Task: estimate the PBEsol ΔSCF on r2SCAN+rVV10 geometries result for a surface Al atom (bonded to F and 3 O, and to Cl of the adsorbate; 3.5 Å below the adsorbate-free surface's top heavy atom) beside intact adsorbed TaCl5 on amorphous Al2O3 with 7.2 F per nm² (coverage 0.90 per nm²) (remark: its lab check passed, but had no case like this; one small patch, and a learned potential made the glass; the surface is metastable, as it has a lower form; its calibration, in a metal, may not carry over; a bond of the surface opens).
Answer: core-level Al 2p3/2 binding energy (from the vacuum level of the adsorbate-free surface, calibrated to one measured line) 81.11 eV

Q: What does PBEsol ΔSCF on r2SCAN+rVV10 geometries give for an Al atom (bonded to 3 C, and to N of the surface) of intact adsorbed AlMe3 on NH₂-terminated AlN(0001) with NH₃ replacing NH₂ on one in four of the top Al atoms (1.00 nm⁻² coverage) (remark: its lab check passed, but had no case like this; the slab has an unscreened polarization field; the slab's own field lowers the top's lines by roughly 0.55 eV against the substrate's; its calibration, in a metal, may not carry over)?
A: The core-level Al 2p3/2 binding energy (from the vacuum level of the adsorbate-free surface, calibrated to one measured line) is 76.22 eV.

Q: What does PBEsol ΔSCF on r2SCAN+rVV10 geometries give for a surface Al atom (bonded to 6 Ru and 3 Al, and to Cl of the adsorbate; level with the adsorbate-free surface's top heavy atom; one of 2 alike) beside reacted WCl5 (split into Cl3W (on Al and Ru) and 2 × Cl (on Al and Ru)) on clean RuAl(110) (1.00 nm⁻² coverage) (remark: its lab check passed, but had no case like this; its calibration, in a metal, may not carry over; other products may be lower)?
A: The core-level Al 2p3/2 binding energy (from the Fermi level, calibrated to one measured line) is 72.29 eV.

Task: estimate the PBEsol ΔSCF on r2SCAN+rVV10 geometries result for an Al atom (in AlCl2H5HfN3; bonded to 2 N and 2 Cl) of the adsorbed product of the step Hf-N-H* + AlCl3 → Hf-N-AlCl2* + HCl (earlier: HfCl4 binds at N-H and loses Cl as HCl, then NH3 replaces the grafted group's Cl with NH2, releasing HCl (three times)) on β-Si₃N₄ (0001) facet functionalized with NH₂ at 6.0/nm² and NH at 6.0/nm² (0.67 nm⁻² coverage) (remark: its lab check passed, but had no case like this; its calibration, in a metal, may not carry over; the product may have lower forms).
Answer: core-level Al 2p3/2 binding energy (from the vacuum level of the adsorbate-free surface, calibrated to one measured line) 77.29 eV

Q: What does r2SCAN ΔSCF on r2SCAN+rVV10 geometries give for a surface Al atom (bonded to 6 Ni and 4 Al, and to C of the adsorbate; 0.1 Å below the adsorbate-free surface's top heavy atom; one of 2 alike) beside intact adsorbed C2H2 on bare NiAl(110) (coverage 1.08 per nm²) (remark: its lab check passed, but had no case like this; its calibration, in a metal, may not carry over)?
A: The core-level Al 2p3/2 binding energy (from the Fermi level, calibrated to one measured line) is 72.34 eV.

Q: What does HSE06 ΔSCF on r2SCAN+rVV10 geometries give for an Al atom (bonded to 3 C, and to O of the surface) of intact adsorbed AlMe3 on α-quartz SiO₂(0001) with a geminal silanol surface concentration of 9.7 × 10¹⁴ cm⁻² (0.70 nm⁻² coverage) (remark: its lab check passed, but had no case like this; its calibration, in a metal, may not carry over)?
A: The core-level Al 2p3/2 binding energy (from the vacuum level of the adsorbate-free surface, calibrated to one measured line) is 77.84 eV.